The F–vacancy complex (F_O–V_O) in zircon-type ZrSiO4 (charge -2, spin 1/2, about Cs symmetry, nucleus: Zr with 7 O at 2.23 to 2.79 Å and 1 Si at 2.52 Å, with the most spin) was studied in DD-PBE0 on HSE06 geometries (remark: hardly checked against measurements for such a metal; the orbital term is left out, and may be large; the isotropic part lacks core polarization), where its Zr-91 spin-dipolar hyperfine constant A_dip (A∥ = A_iso + 2A_dip) equals 16.8 MHz.
Within HISS, the Zr–vacancy complex (Zr_Si–V_Si) in alpha-quartz SiO2 (P3221, No. 154) (net spin 1 μB at charge +1 and 0 μB at charge 0) (remark: the carrier changes its orbital on the way; from an extrapolated curve; such barriers missed their lab check, and real ones can be far lower) is found to have a hole capture barrier Eb (classical, CCD, initial charge state q = 0) of 0.00 eV.
A surface N atom (bonded to 3 Si; 2.0 Å below the adsorbate-free surface's top heavy atom; N-Si 1.73 to 1.75 Å) beside intact adsorbed SiMe3(NMe2) on bare (10-10) β-Si3N4 (coverage 0.76 per nm²) was studied in r2SCAN ΔSCF on r2SCAN+rVV10 geometries (remark: its lab check passed, but had no case like this; a bond of the surface opens), where its EB(N 1s) (adsorbate-free surface E_vac = 0, calibrated to one experimental line) equals 402.97 eV, its ΔEB(N 1s) relative to the substrate line equals -0.54 eV, its initial-state component of the N 1s binding energy shift with respect to the substrate line equals -0.44 eV and its N 1s final-state shift vs. the substrate line equals -0.10 eV.
Within PBEsol on HSE06 geometries, a Pt dopant on a Ga site in zinc blende GaAs (charge -2, spin 1/2, about Cs symmetry, nucleus: As with 4 Ga at 2.45 to 2.48 Å, 6.26 Å from the atom with the most spin, mean of 2 alike) (remark: the isotropic part lacks core polarization; in a test radical the isotropic part was over 25% off the all-electron value) is found to have a Fermi contact hyperfine constant of ⁷⁵As of 48.7 MHz and a ⁷⁵As anisotropic hyperfine constant b (A∥ = a + 2b) of 9.86 MHz.
A Ga atom (neighbours O at 1.83, 1.83, 1.85 and 1.85 Å; nearest metal Ga at 3.09 Å) in a-InGaO (In:Ga = 1:1) (defect-free, quenched sample 5) was studied in LAK ΔSCF on r2SCAN geometries (remark: not checked against measurements; a learned potential made the glass), where its Ga 2p chemical shift in binding energy, referenced to the average of all Ga sites in the defect-free film equals -0.06 eV.
An O atom (bonded to 2 In and 1 Ga; 3.83 Å from the defect) at an O vacancy (charge +2; the missing O was bonded to 1 In, 1 Ga and 2 Zn; nearest metals Ga at 2.0 Å, Zn at 2.1 Å, Zn at 2.5 Å, In at 2.7 Å and Ga at 3.5 Å) in amorphous In-Ga-Zn oxide (In:Ga:Zn = 1:3:2) was studied in LAK on r2SCAN geometries (remark: such values missed their lab check; a learned potential made the glass; includes a lasting rearrangement of the glass), where its ¹⁷O quadrupole coupling C_Q (eQV_zz/h) equals 4.06 MHz.
the reaction MoCp(CO)2(NO)* → Mo(cyclo[CCHCHCHCH])(CO)2(NO)* + H* on Mo(110) precovered with 4.6 NH per nm² (1.75 nm² cell) was studied in RPBE//rev-vdW-DF2 (remark: the barrier may be far too high, as the path may not begin at the reactant's lowest pose), where its apparent activation barrier, referenced to the gas-phase reactant equals -1.40 eV and its difference in gas-referenced transition-state energy between the covered and clean surfaces (covered − clean) equals -0.20 eV.
An O atom (bonded to 1 Ga and 2 Zn at 1.82 to 1.97 Å) in amorphous In-Ga-Zn oxide (In:Ga:Zn = 1:3:6) (defect-free, quenched sample 6) was studied in LAK on r2SCAN geometries (remark: such values missed their lab check; a learned potential made the glass; the sign means little, as η is near 1), where its ¹⁷O quadrupole coupling C_Q (eQV_zz/h) equals -4.31 MHz.
An O atom (bonded to 3 Hf at 2.04 to 2.15 Å; 4.3 Å into the amorphous HfO2 from the interface) in a stack of a-HfO2-coated a-In3GaZn2O8 was studied in PBEsol ΔSCF on HSE06 geometries (remark: atoms' shifts narrowly missed their lab check; one small model of the interface), where its O 1s binding energy shift relative to the average inside the amorphous HfO2 equals 0.08 eV, its initial-state component of the oxygen 1s chemical shift from the mean peak position inside the amorphous HfO2 equals 0.01 eV and its final-state term of ΔEB(O 1s) relative to the mean line inside the a-HfO2 equals 0.07 eV.
Within r2SCAN+rVV10, the band of the rock of CH3 bonded to C (mixed with the O-C stretch of CH bonded to two C and O; the 2nd highest in wavenumber of 4 such; one mode per cell) at the reacting site after the step AlMe2(OiPr) → AlMe(OiPr)* + Me* on adsorbate-free Ru(0001) (1.0 nm² cell) (remark: such values missed their lab check in r2SCAN+rVV10; the product may have lower forms) is found to have a harmonic wavenumber of 1116 cm^-1.
Within rev-vdW-DF2, subsurface hydrogen occupying an interstitial position in Cu(100) (the most weakly bound atom of an adsorbed layer of 15.4 H atoms/nm² (9 per cell), with the others left on the surface, most stable site up to 2.15 Å deep) (remark: a host atom moved far off its site; metastable, as a structure with another adatom moved lies lower) is found to have a wavenumber ν̃ of the lowest of three localised hydrogen vibrations in a static lattice of 441 cm^-1, a median of the three hydrogen vibration frequencies in the rigid-lattice approximation of 733 cm^-1 and a highest of the three H normal-mode frequencies in a rigid host of 771 cm^-1.
A free-standing [100] nanowire (d = 0.93 nm) of W2N (I41/amd, No. 141) (24 atoms per repeat, as W16N8) was studied in PBEsol on rescaled r2SCAN geometries (remark: not checked against measurements), where its per-atom excess energy E_exc vs. bulk (0 K) equals 0.905 eV/atom and its excess energy per unit nominal surface area at 0 K equals 2.81 J m-2.